{"formula": "gaseous AlMe2(hfac)", "case": "name: (hexafluoroacetylacetonato)dimethylaluminium", "xc": "binary-encounter-Bethe (BEB) theory on Hartree-Fock orbitals with an ωB97M-V threshold", "remark": "this method missed its lab check", "peak electron-impact total ionization cross section (TICS) [Å²]": 22.5}
{"formula": "gaseous Co(acac)(CO)", "case": "name: (acetylacetonato)(carbonyl)cobalt", "xc": "binary-encounter-Bethe (BEB) theory on G0W0 levels//ωB97X-D3(BJ)", "remark": "not checked against measurements", "peak electron-impact total ionization cross section (TICS) [Å²]": 23.0, "incident electron energy at maximum ionization cross section [eV]": 88}